First-principles data

reaction Ru(C2H5)Cp(CO)2* + O* → Ru(C2H5)(CO)2* + cyclo[CH(O)CHCHCHCH]* on Ru(10-11) by harmonic transition-state theory on r2SCAN+rVV10//rev-vdW-DF2 (remark: the same calculation in rev-vdW-DF2 missed its lab check on barriers; the saddle is only one stage's, and another may be higher; the barrier may be far too high, as the path may not begin at the reactant's lowest pose; DFT didn't follow the whole path) => log10 of the site-normalized forward rate constant in s⁻¹ at unit coverages, 200 °C -2.3, log10 of the site-normalized forward rate constant in s⁻¹ at unit coverages, 300 °C 0.3, log10 of the site-normalized forward rate constant in s⁻¹ at unit coverages, 400 °C 2.2, common logarithm of the rate constant of the back reaction in s⁻¹ per site, at 300 °C and unit coverages -2.9
reaction of adsorbed RhCl₃ with adsorbed Si to give adsorbed RhCl₂ and adsorbed SiCl on Rh(111) pre-covered with 9.9 Si atoms per nm², 1.01 nm² cell by harmonic transition-state theory on RPBE//rev-vdW-DF2 (remark: a bond is so stretched that an adsorbate may be little more than its pieces; it may split as it lands; may be too fast, as any rise to the separated fragments isn't counted) => log10 of the site-normalized forward rate constant in s⁻¹ at unit coverages, 200 °C 7.0, log10 of the site-normalized forward rate constant in s⁻¹ at unit coverages, 300 °C 7.9, log10 of the site-normalized forward rate constant in s⁻¹ at unit coverages, 400 °C 8.5
elementary step *HCOOH → *CHOH + *O on Ir(111) in the presence of 1.9 adsorbed MeCp per nm², 1.61 nm² cell by harmonic transition-state theory on r2SCAN+rVV10//rev-vdW-DF2 (remark: the same calculation in rev-vdW-DF2 missed its lab check on clean surfaces' barriers) => log10 of the forward rate constant in s⁻¹ at 200 °C 4.1, log10 of the forward rate constant in s⁻¹ at 300 °C 5.4, log10 of the forward rate constant in s⁻¹ at 400 °C 6.4, common logarithm of the rate constant of the back reaction in s⁻¹ per site, at 300 °C and unit coverages 6.6
CH₃OH(a) → CH₃(a) + OH(a) on Mo(110) precovered with 4.5 × 10¹⁴ N(CH₃)₂/cm², 1.12 nm² cell by harmonic transition-state theory on optB88-vdW//rev-vdW-DF2 (remark: the same calculation in rev-vdW-DF2 missed its lab check on clean surfaces' barriers; the layer rearranges into a higher form than its reference, and a lower one may exist; only an estimate, as no saddle converged) => log10 of the forward rate constant in s⁻¹ at 200 °C 5.8, log10 of the forward rate constant in s⁻¹ at 300 °C 7.1, log10 of the forward rate constant in s⁻¹ at 400 °C 8.0, common logarithm of the rate constant of the back reaction in s⁻¹ per site, at 300 °C and unit coverages -5.9, log10 of the reactive uptake coefficient at 300 °C, excluding site blocking by the layer -5.6